According to DFT-r2SCAN, Tc2ZnSi3 (Amm2) has a mean atomic volume of 13 Å³ per atom.
At the r2SCAN+rVV10 level, Au2WSiTe5 (P-1) shows a ΔH_f of 0.0 eV per atom.
At the DFT-r2SCAN level, monoclinic YTiNb (P21/m, no. 11) shows a mean atomic volume of 23 Å³ per atom.
According to DFT-r2SCAN, SiO2 (I-42d) has a mass density of 2.23 g cm⁻³, an energy above the convex hull of competing phases of 6 meV per atom and a cohesive energy of 6.47 eV per atom. In the lab, SiO2 (amorphous, fused quartz fiber) shows a density of 2.2 g/cm³. In the lab, SiO2 (phase not stated) shows a cohesive energy of 424 kcal/mol.
According to r2SCAN+U, orthorhombic Al2VO4 (Pma2, no. 28) has a mean atomic volume of 10 Å³ per atom.
At the DFT-r2SCAN level, orthorhombic Ru3Si (Pmma, no. 51) shows a mass density of 10.60 g cm⁻³, an energy above the convex hull of competing phases of 38 meV per atom, a cohesive energy of 6.18 eV per atom and a density of states at the Fermi level of 0.46 per eV per atom.
At the r2SCAN+rVV10 level, monoclinic GaSnTaO6 (P21/c, no. 14) shows a mean atomic volume of 11 Å³ per atom.
According to r2SCAN+rVV10, the (105) surface plane of tetragonal KAgMnTe2 (P4/nmm, no. 129) has a WF of 3.6 eV.